{"compound": "CaMgAsO4F", "space_group": "C2/c", "system": "P substituting for As, 1 in 4", "method": "hybrid DFT (HSE06)", "lattice parameter along the a axis [Å]": 6.680, "lattice parameter b [Å]": 8.895, "c lattice constant [Å]": 7.081, "average of the 4 shortest interatomic distances from the doping site [Å]": 1.547, "lattice volume change on a per-atom basis [%]": -1.591}
{"compound": "beta-magnesium silicide", "system": "Nb_Mg, 6.25% Nb substitution", "method": "DFT (r2SCAN)", "lattice parameter along the a axis [Å]": 6.316, "average of the 4 shortest interatomic distances from the doping site [Å]": 2.670, "lattice volume change on a per-atom basis [%]": -1.020}